DFT results

Crystal  Space group  Case  Theory  Remark  no-phonon line energy for hole trapping by the defect in charge state +2 [eV]  Structural relaxation energy after a defect of charge +2 captures a hole [eV]  Mean energy of the phonons coupled to hole capture by a centre of charge +2 [meV]  Lower bound on the Huang–Rhys factor S for hole capture in charge state +2  Classical barrier for nonradiative hole capture in charge state +2 [eV]  PL band maximum ħω_max for radiative capture of a VBM hole in charge state +2 [eV]
Ba3SrO4  Cmmm  V on Sr's site  r²SCAN with HSE06 band edges  further charges may be stable  2.30  1.11  63  17.6  0.32  1.19